Calculated properties

compound  functional  remark  result
reaction CCN* → CN* + C* on Al-terminated θ-CuAl2(001)  harmonic transition-state theory on optB88-vdW//rev-vdW-DF2  the same calculation in rev-vdW-DF2 missed its lab check on barriers; the surface itself rearranges; a lower minimum than the products' lies just after the saddle  log10 of the reverse rate coefficient in s⁻¹ per surface site at 300 °C, for unit coverages of the reacting species 3.0
adsorbed Ta(CH3)2NCl2 on ε-TaN(10-11) (N termination)  RPBE//rev-vdW-DF2  the same calculation in rev-vdW-DF2 missed its lab check; some starts fell apart, so it may be short-lived  formation energy relative to Ta(s), CH4(g), HCl(g), NH3(g) and H2(g) -2.48 eV